With GFN1-xTB (tight binding), we obtain for a neutral Se vacancy (site 6 of 7) in TaW3SSe7 (P3m1) (36-atom cell) a density of states within about 0.4 eV of the Fermi level of 0.347 states/eV per atom.
With DFT (LDA), we obtain for the point defect Zn(Cu) (site 2 of 2) in BaSr₃Cu₂ (C2/m) (1 in 12) a density of states within about 0.4 eV of the Fermi level of 0.724 states/eV per atom.
Calculations on the point defect Se(S) in AgCu₂TiS₄ (I4̄2m) (1 in 16) with DFT-HSE06 yield a density of states within about 0.4 eV of the Fermi level of 0.537 states/eV per atom.
Calculations on the point defect Ag(Rh)⁰ in Rh₂AgSe₄ (I4₁/amd) (28-atom cell) with DFT-r2SCAN yield a density of states within about 0.4 eV of the Fermi level of 0.537 states/eV per atom.
Calculations on Sc₂Zn₂Sn (P4/mbm) with DFT-PBEsol yield a density of states within about 0.4 eV of the Fermi level of 0.548 states/eV per atom.
With SOGGA, we obtain for TiFeIrIn (F4̄3m) a density of states within about 0.4 eV of the Fermi level of 0.466 states/eV per atom.
Calculations on samarium(III) nitride (Fm3̄m) with r²SCAN+SOC (remark: doubtful: the cells may be in different spin or electronic states, so their differences needn't come from the stated change) yield a density of states within about 0.4 eV of the Fermi level of 1.411 states/eV per atom.
With DFT-HSE06, we obtain for a vanadium-on-titanium substitution in TiNbSi₂As₂ (P4mm) (1 in 4) a density of states within about 0.4 eV of the Fermi level of 0.225 states/eV per atom.
Calculations on the point defect Hᵢ⁰ in Ta₄CoP (P4/mcc) (24-atom cell) with DFT-PBEsol yield a density of states within about 0.4 eV of the Fermi level of 0.702 states/eV per atom.
With DFT-r2SCAN, we obtain for Ba₂IrO₄ (I4/mmm) a density of states within about 0.4 eV of the Fermi level of 0.448 states/eV per atom.
With r²SCAN+rVV10, we obtain for the point defect V(Sc)⁰ in Sc₂TeS (P6₃/mmc) (32-atom cell) a density of states within about 0.4 eV of the Fermi level of 0.408 states/eV per atom.
Calculations on ThCd₂ (P6/mmm) with M06-SX yield a density of states within about 0.4 eV of the Fermi level of 0.548 states/eV per atom.